Simulation summary

| Formula | Symmetry | System | Theory | Remark | Surface energy [J/m2] | observed |
|---|---|---|---|---|---|---|
| (010) Cs₃F₆Ir surface | C2/m, no. 12 | 12.8 Å thick film | optB88-vdW | doubtful: it includes the strain energy of another functional's geometry | 0.4 | - |
| (010) Co₂CuF₈Sr surface | Cmmm, no. 65 | 7.2 Å thick film | DFT-PBEsol | - | 0.3 | - |
| stishovite (O₂Si) | - | (100) slab, 10.5 Å thick film | BKS (force field) | - | 3.0 | O2Si (phase not stated): mean surface energy 0.287 J/m² |
| (10-10) GaLaRh surface | P-62m, no. 189 | 6.1 Å thick film | DFT-HSE06 | doubtful: it includes the strain energy of another functional's geometry | 1.1 | - |
| (110) Pb₄SSe₄Sn surface | I4/m, no. 87 | 13.5 Å thick film | DFT-PBEsol | - | 0.3 | - |
| (11-20) AtBaBiSr surface | R3m, no. 160 | 7.5 Å thick film | PET-MAD-S 1.6 (machine-learned potential) | - | 0.5 | - |
| (110) Ti₂W surface | I4/mmm, no. 139 | 9.0 Å thick film | SevenNet-l3i5 (machine-learned potential) | - | 1.8 | - |
| Ba2Sc2Sb2P | I4/mmm | (100) surface, 12.3 Å film | MACE-MPA-0 (machine-learned potential) | - | 0.6 | - |